Computed values

1. Pd-In compound Pd7In (No. 139): SCAN near-Fermi-level density of states (DOS, window half-width ≈ 0.2 eV) 1.203 states/eV per atom
2. C8H8Br4 (No. 14), at 1 GPa: HSE06+D3(BJ) calculated energy gap 4.48 eV
3. barium lutetium silver sulfide (BaLuAgS3) (No. 63), -1% biaxial strain in the (001) plane: r2SCAN mean atomic volume 23.4 A^3/atom
4. lithium barium niobium oxide (Li2BaNb2O7) (No. 139): WC formation enthalpy -2.84 eV per atom
5. rock-salt aluminum nitride, -1.5% uniaxial strain along [001]: HSE06+BSE 589 nm refractive index with excitonic contributions included 2.360; vs measured: unstrained AlN (wurtzite, P63mc): refractive index = 2.15 (300 K, infrared)
6. Rh-Cu-Al compound RhCu3Al4 (No. 123): PBEsol mean atomic volume 13.0 A^3/atom
7. Pt5Cu (P4/mmm): r2SCAN mean atomic volume 14.7 A^3/atom
8. PtCuSn6 (R-3): LDA near-Fermi-level density of states (DOS, window half-width ≈ 0.2 eV) 0.421 states/eV per atom
9. Pt3ZrTeSe7 (P3m1), +3% uniaxial strain along [11-20]: HSE06+D3(BJ) near-Fermi-level density of states (DOS, window half-width ≈ 0.4 eV) 0.177 states/eV per atom
10. Ba2AlGeP (P21/m): LDA mean atomic volume 30.5 A^3/atom
11. MgNiN (P4/mmm): WC average Fermi velocity 3.367 10⁵ m/s
12. SbInF6 (No. 148), -0.75% biaxial strain in the (0001) plane: SevenNet-0 (machine-learned potential) (remark: doubtful: it relaxed to a cell whose proportions differ from the given one's by over 8%) strain energy 0.068 meV per atom, average in-plane stress (tensile positive) -0.084 GPa
13. strontium scandium copper oxide (Sr2ScCuO6) (No. 225): MACE-MPA-0 (machine-learned potential) formation enthalpy -2.22 eV per atom
14. zirconium nickel silicide (ZrNiSi3) (No. 10): HSE06 calculated energy gap 0.00 eV
15. yttrium iron iridium silicide (YFeIrSi2) (No. 119), +1% biaxial strain in the (001) plane: optB86b-vdW near-Fermi-level density of states (DOS, window half-width ≈ 0.2 eV) 0.424 states/eV per atom
16. In2PSb (No. 26): PET-MAD-S 1.6 (machine-learned potential) lowest q = 0 optical phonon frequency ν_opt (minus sign if imaginary) 34.88 cm⁻¹
17. InGa5P3Sb3 (No. 156): PET-OMat-S (machine-learned potential) bulk modulus B 51 GPa
18. V-Ir-Zn compound V2Ir3Zn (No. 123), at 3 GPa: PBEsol+DMFT largest long-lived d-shell local moment in the paramagnetic state 0.333 μB, max. d-shell μ_inst 1.834 μB, ratio of the quasiparticle effective mass to the band mass 1.261
19. SrAg2SiS3Se (No. 1): r2SCAN mean atomic volume 22.8 A^3/atom
20. Ba2CaRuSe6 (I4/m), -2.4% biaxial strain in the (001) plane: r2SCAN largest local spin magnetic moment μ_spin 0.000 μB, strain energy 16.01 meV per atom, average in-plane stress (tensile positive) -4.115 GPa
21. cobalt iron silicide (Co2FeSi) (No. 225), -1.5% uniaxial strain along [111]: PET-OMat-S (machine-learned potential) mean atomic volume 11.0 A^3/atom
22. arsenic monoselenide (No. 36), at 4.5 GPa: LDA near-Fermi-level density of states (DOS, window half-width ≈ 0.4 eV) 0.374 states/eV per atom
23. Pt-Ni-Cu compound Pt4NiCu5 (No. 123), +1% biaxial strain in the (001) plane: LDA total magnetic moment per atom 0.00 Bohr magnetons per atom
24. cesium tetrafluoroaurate (No. 123): SevenNet-0 (machine-learned potential) mean atomic volume 21.3 A^3/atom